Computed values

- TaNbSb2 (space group Cc): r2SCAN0 (remark: doubtful: it includes the strain energy of another functional's geometry) energy difference ΔE with respect to the Pc ordered configuration 0.159 meV/atom